Calculated properties

Within r²SCAN, the 119Sn Mössbauer spectrum of Y3Co2Sn7 (Cmmm, no. 65) is found to have a mean isomer shift δ with respect to CaSnO3 or SnO2 of 1.99 mm/s.
The 119Sn Mössbauer spectrum of CaIr3Sn7 (R-3c, no. 167) was studied in r²SCAN, where its mean isomer shift δ with respect to CaSnO3 or SnO2 equals 1.91 mm/s.
Within r²SCAN, the 119Sn Mössbauer spectrum of Y3Au2Sn4 (C2/m, no. 12) is found to have a mean isomer shift δ with respect to CaSnO3 or SnO2 of 1.85 mm/s.
The 119Sn Mössbauer spectrum of Pr3Sn5 (Cmcm, no. 63) was studied in r²SCAN, where its mean isomer shift δ with respect to CaSnO3 or SnO2 equals 2.14 mm/s.